Computed values

DD-PBE0 on r²SCAN+rVV10 geometries run on perovskite-phase LaScO₃, coherently strained (111) film, biaxial ε_∥ = +2%, P21/c symmetry (remark: not checked against measurements) finished: calculated electronic band gap = 6.05 eV
ωB97M-V without VV10//ωB97X-D3(BJ) run on gaseous Be(OH), name: hydroxoberyllium finished: dipole moment μ = 1.10 D
LAK on r²SCAN geometries run on a-InGaZnO₄ at a low density of 5.53 g/cm³, Ga atom (neighbours O at 1.88, 1.90, 1.93 and 1.99 Å; H at 1.67 Å; nearest metal Zn at 2.93 Å; 1.67 Å from the defect) at interstitial H (charge -1; as H on metal; nearest metals Ga at 1.7 Å, Ga at 2.0 Å, Zn at 2.9 Å, Ga at 2.9 Å and Ga at 3.4 Å) (remark: such values missed their lab check; a learned potential made the glass; usually not the lowest form at this charge; includes a lasting rearrangement of the glass; the sign means little, as η is near 1) finished: ⁷¹Ga quadrupole coupling C_Q (eQV_zz/h) = 12.6 MHz, quadrupole asymmetry parameter η = 0.90
r²SCAN+rVV10//rev-vdW-DF2 run on the reaction IrCl* → Ir* + Cl* on Ir(111) precovered with 16.5 Si per nm², 1.03 nm² cell (remark: the same calculation in rev-vdW-DF2 missed its lab check on clean surfaces' barriers; the surface itself rearranges; the layer has a lower arrangement that the search missed; the saddle has no imaginary mode on a rigid slab; counts from the reactant's rearranged layer; the top may be too high, as its layer is in a higher form than the reactant's; the layer is metastable) finished: E_TS − E(separately adsorbed products) = 1.10 eV
DFT-r2SCAN run on the Zr adatom on Al/Zr-terminated CrB-type ZrAl(001), ideal cut (remark: not checked against measurements; its lowest form is Zr on Al's site plus Al adatom; may include the magnetism of the slab's underside; uses lower magnetic states in which it wasn't relaxed; this ideal face wouldn't be stable in equilibrium) finished: harmonic TST attempt frequency for the [100] hop = 130 THz, magnitude of the imaginary mode frequency at the saddle point for the hop along [100] = 2.9 THz
HSE06//r²SCAN+rVV10 run on β-Si₃N₄(0001) (6.0 OH/nm², 6.0 NH/nm²) after Cl substitution of 6.0 OH/nm², reaction OH(surface) + 1/2 Cl2(g) → Cl(surface) + 1/2 O2(g) + 1/2 H2(g), surface area of 1.50 nm² per cell (remark: not checked against measurements; the starting surface has a lower form) finished: mean reaction energy between zero coverage and this coverage = 1.91 eV
ωB97M-V//ωB97X-D3(BJ) run on gas-phase dissociative electron attachment e⁻ + Mo(iPrCp) → Mo + iPrCp⁻ (remark: not checked against measurements) finished: thermochemical threshold E_th(0 K) = 0.57 eV
transition-state theory on r²SCAN+rVV10 run on amorphous Ta2O5 with 4.7 OH per nm², aniline adsorbed, 1.27 nm² cell (remark: not checked against measurements; one patch of a glass that a learned potential made; the slab has a lower form) finished: activation energy of non-dissociative desorption at 250 °C (Arrhenius) = 1.35 eV, log10 of the prefactor of molecular desorption in s⁻¹ at 250 °C = 18.0, log10 of the rate constant for non-dissociative desorption in s⁻¹ at 150 °C = 1.9, log10 of the rate constant for non-dissociative desorption in s⁻¹ at 250 °C = 5.0, log10 of the rate constant for non-dissociative desorption in s⁻¹ at 350 °C = 7.1, log10 of the rate constant for non-dissociative desorption in s⁻¹ at 450 °C = 8.6
optB88-vdW//PBE0-D3(BJ) run on the gas-phase reaction Al(CH2CHCH2)(CH3)2 → Al(CH3) + CH3CH2CHCH2 (remark: the same calculation in ωB97M-V missed its lab check on main-group barriers) finished: ΔH‡ at 298 K for one step = 230.9 kJ mol⁻¹
LAK run on hexagonal MgYZn (P6̄2m), relaxed using the r2SCAN functional finished: ballistic conductance per unit area across the (0001) plane = 0.619 ×10¹⁵ S/m², ballistic conductance per unit area across the (101̄0) plane = 0.331 ×10¹⁵ S/m², ballistic conductance per unit area across the (112̄0) plane = 0.333 ×10¹⁵ S/m², ballistic conductance per unit area across the (101̄1) plane = 0.582 ×10¹⁵ S/m²
r²SCAN+rVV10//rev-vdW-DF2 run on RhCl(CO)₂* dissociation into RhCl(CO)* and CO* on Rh(111) with 6.0 preadsorbed CH₃ per nm², in-plane cell area 1.01 nm² (remark: the same calculation in rev-vdW-DF2 missed its lab check on clean surfaces' barriers; the barrier may be too high, as the path starts above the reactants' lowest state; the layer rearranges into a higher form than its reference, and a lower one may exist; the search may have missed a lower arrangement of the layer; the slab's lower magnetic state isn't used) finished: forward barrier E_a,fwd, referenced to the adsorbed reactant = 0.34 eV, apparent activation energy relative to the gas-phase reactant = -3.24 eV, coverage-induced shift of the transition-state energy from its clean-surface value, both relative to the gas phase = 0.58 eV
RPBE on r²SCAN geometries run on tetragonal Al₂Cu (I4/mcm), Ge diffusion via vacancies, Al-site substitutional–vacancy pair, vacancy also on the Al site (remark: not checked against measurements) finished: vacancy–solute binding energy, positive for attraction = 0.12 eV